Computed values

Q: What does transition-state theory on optB88-vdW//r²SCAN+rVV10 (no better than guessing on published processes) give for the initial uptake of Mo(CO)6 with no inhibitor on bare WC(0001), ending in W versus amorphous SiO2 with 4.1 OH per nm² (precursor pressure at the surface 10 Pa) (remark: r2SCAN+rVV10 missed its lab check on sticking probabilities; first steps on ideal surfaces, not a film's selectivity; one patch of a glass that a learned potential made; the slab has a lower form; this approach missed its lab check on selectivity; uptake on WC(0001) may be too high)?
A: The base-10 logarithm of the WC(0001)-to-SiO₂ uptake rate ratio at 150 °C is 7.1, the base-10 logarithm of the WC(0001)-to-SiO₂ uptake rate ratio at 250 °C is 6.6 and the base-10 logarithm of the WC(0001)-to-SiO₂ uptake rate ratio at 350 °C is 6.2.